DFT results

## (11-20)-oriented LaTlSSe surface [R3m, no. 160], 6.4 Å film
HSE06 results
calculated smallest direct gap: 2.180 eV

## BaLa2Te4 [Cmcm, no. 63], Bi(Te) (next to 2 Ba and 2 La), 1 in 16
HSEsol results
calculated widest gap near the Fermi level: 0.726 eV
calculated gap between filled and empty levels: 0.726 eV
net spin moment of the cell: 1 μB
largest spin moment on one atom: 0.451 μB

## FrNa2Bi, (010) film, about 8 Å thick (on the ordered crystal's own axes), with K for the outermost Na
TASK results
calculated band gap: 0.8 eV

## Rh7Al3 [C2/m, no. 12]
r2SCAN results
volume: 14 Å³/atom

## Ta3S5 [P1, no. 1], Cl(S) (site 10 of 10), 10% Cl
LDA results
calculated gap between filled and empty levels: 0.000 eV

## Mg2Cd3STe4 [Cm, no. 8], Be(Mg), 1 in 6
HSE06 results
remark: doubtful: it includes the strain energy of another functional's geometry
substitution energy: 1.3 eV

## (11-20)-oriented MgCdSSe surface [P3m1, no. 156], 6.3 Å film
HSE12 results
calculated band gap: 3.7 eV

## Mg3PdZn [C2/m], (001) surface, 11.3 Å film
HSEsol results
calculated band gap: 0.0 eV